{"formula": "lanthanum- and gadolinium-doped Pca2_1 ZrO2 with the two dopants on 3.12% and 3.12% of the cation sites respectively and 1.56% of the O sites vacant for charge compensation", "case": "0 GPa, one Zr30LaGdO63 quasirandom supercell, spatially uniform +P to −P switching, tetragonal pathway", "xc": "DFT (LDA)", "remark": "not checked against measurements", "switching barrier E_b [meV per formula unit]": 33.3, "energy of the switched state referenced to the as-built state, dopants staying on the same sites [meV per formula unit]": 25.6, "½ΔP on switching, c-axis component [μC/cm2]": 49.2}
{"formula": "InGaZnO4 in a low-density amorphous state at 4.75 g/cm³", "case": "Ga atom (bonded to 4 O at 1.77 to 1.88 Å), melt-quench model no. 7, without defects", "xc": "HSE06 on r2SCAN geometries", "remark": "such values missed their lab check; a learned potential made the glass", "quadrupole interaction constant C_Q of the ⁷¹Ga nucleus [MHz]": -23.7}
{"formula": "removal of one neutral fluorine atom from AuF3⁺ in vacuum to leave AuF2⁺", "xc": "ωB97M-V//ωB97X-D3(BJ)", "remark": "not checked against measurements", "dissociation energy (T = 0 K) [eV]": 1.07}
{"formula": "the reaction CHCHCC* → C2H2* + C2* on Al/Ir-terminated IrAl(110)", "xc": "r2SCAN+rVV10//rev-vdW-DF2", "remark": "not checked against measurements", "reaction energy with each species adsorbed separately [eV]": -0.38}
{"formula": "amorphous indium gallium zinc oxide (In:Ga:Zn = 3:1:1 in atomic ratio) with interstitial hydrogen", "case": "charge state +1, H forms a hydroxyl on an O with one Ga (2.04 Å) and two In neighbours (2.28, 2.34 Å), nearest other O 2.14 Å from H", "xc": "DFT (r2SCAN)", "remark": "a learned potential made the glass; this method's wavenumbers just missed their lab check", "harmonic O-H stretching frequency [cm-1]": 3488, "r(O–H) [Å]": 0.979, "Q_B(H) [e]": 0.60}
{"formula": "free-standing wurtzite (P6_3mc) AlN(11-20) slab with 10 cation layers", "case": "surface loading of 4 H2O for every 27 Å² of each face", "xc": "r2SCAN+rVV10", "remark": "not checked against measurements", "energy relative to bulk wurtzite (P63mc) and isolated H2O at 0 K [meV per cation]": -396.0}
{"formula": "a-In–Ga–Zn–O with cation ratio In:Ga:Zn = 2:2:1", "case": "H atom (of a hydroxyl; nearest O at 0.991 and 1.85 Å; its O has Ga at 1.88 Å (which has 4 O), Ga at 1.96 Å (4 O)) at interstitial H (charge +1; as a hydroxyl; nearest metals Ga at 2.4 Å, Ga at 2.4 Å, In at 2.9 Å, In at 3.1 Å and Ga at 3.1 Å)", "xc": "LAK on r2SCAN geometries", "remark": "such values missed their lab check, which had only other elements; a learned potential made the glass", "quadrupolar coupling C_Q(²H) [MHz]": 0.216, "η_Q": 0.10}
{"formula": "a 3-layer stack of BN in Ab Ca Ac stacking", "case": "sites lettered from the bottom, anions in capitals", "xc": "rev-vdW-DF2 with spin-orbit coupling", "remark": "not checked against measurements", "proportion of the conduction-band-edge state localised in layer 2 from the bottom [%]": 48, "proportion of the conduction-band-edge state localised in layer 3 from the bottom [%]": 22}
{"formula": "reaction Cu(CH3C(O)CHC(CH2)O)(P(CH3)3)* → Cu(P(CH3)3)* + CH3C(O)CHC(CH2)O* on Al-terminated θ-CuAl2(001)", "xc": "harmonic transition-state theory on r2SCAN+rVV10//rev-vdW-DF2", "remark": "the same calculation in rev-vdW-DF2 missed its lab check on barriers; no saddle was found on the path; a reactant or product has no intact minimum", "log10 of the reverse rate coefficient in s⁻¹ per surface site at 300 °C, for unit coverages of the reacting species": 1.3}
{"formula": "clean (110) surface of molybdenum", "case": "MoOCl4 adsorbed on a full inhibitor layer of butanal (bound by butanal → C4H7O* + ½ H2; 5.9 per nm²), 1.54 nm² periodic slab model", "xc": "transition-state theory on r2SCAN+rVV10", "remark": "not checked against measurements; each molecule is taken to wait as the bound ion; the adsorbed precursor is ionized, so this holds only at about one per cell; with estimated vibrations", "activation energy for molecular desorption from the Arrhenius equation at 400 °C [eV]": 1.95, "log10(ν_des / s⁻¹) for desorption of the intact molecule at 400 °C": 16.6, "lg(k_des/s⁻¹), molecular desorption, T = 250 °C": -2.2, "lg(k_des/s⁻¹), molecular desorption, T = 400 °C": 2.0, "lg(k_des/s⁻¹), molecular desorption, T = 550 °C": 4.6}
{"formula": "Pd3As", "sg": "I-4, No. 82", "case": "r2SCAN-relaxed structure", "xc": "r2SCAN+SOC + Boltzmann transport with a constant mean free path", "remark": "the same calculation in r2SCAN missed its lab check; the mean Hall coefficient's sign depends on the scattering that is assumed; so anisotropic that a polycrystal's value can lie far from the mean", "low-field Hall coefficient R_0 for H ∥ a at T = 295 K [×10⁻¹⁰ m³/C]": 0.785, "low-field ordinary Hall coefficient R_H at 295 K for B ∥ c [×10⁻¹⁰ m³/C]": -5.89, "295 K ordinary Hall coeff. (low field, avg. over directions, − for electrons, + for holes) [×10⁻¹⁰ m³/C]": -1.44}
{"formula": "the reaction TiCpCl3* → TiCpCl2* + Cl* on Al-terminated γ-TiAl(110)", "xc": "rev-vdW-DF2", "remark": "this method puts whole depositions too far uphill", "reaction energy with each species adsorbed separately [eV]": -0.86}